Within PBE+D3(BJ), ordered Si1.5Ge1.5N4 (space group No. 146) is found to have a calculated band gap of 3.0 eV. Within HSE06 hybrid DFT, ordered Zr0.75Ti0.25S2 (space group No. 38) is found to have a calculated band gap of 1.3 eV. Within B3LYP, ordered Sc0.5In0.5N (space group No. 156) (-1.5% (0001) biaxial strain) is found to have a calculated band gap of 3.0 eV. Within PBE0@PBE, MgSbSe3 (space group R-3) is found to have a calculated band gap of 2.2 eV.